First-principles data

* ZrCuGa (P-6m2), neutral Ga-on-Zr antisite (site 2 of 2), 36-atom cell, from the pure elements: r²SCAN formation energy E$_f$ 2.25 eV
* orthorhombic Mn$_6$MoTi$_5$ (Immm), (001) slab, 12.5 Å thin film: PET-OMat-S (machine-learned potential) E$_{surf}$ 2.24 J/m²